Calculated properties

amorphous InGaZnO4 (cooled at 3 K/ps), O atom (of a hydroxyl; neighbours Zn at 1.95 Å (which has 4 O), In at 2.17 Å (4 O); H at 0.984 Å; 0.98 Å from the defect) at interstitial H (charge -1; as a hydroxyl; nearest metals Ga at 2.5 Å, Zn at 2.5 Å, In at 2.6 Å, In at 2.6 Å and Zn at 3.3 Å)
functional: LAK ΔSCF on r2SCAN geometries
remark: a learned potential made the glass; it may ionize in a larger cell; metals trap two of the electrons, and in HSE06 such forms are almost never as stable as charge +1; without the cell's charged background, about 0.2 eV higher per unit of positive charge
ΔBE(O 1s) relative to the O mean in the defect-free film: 0.09 eV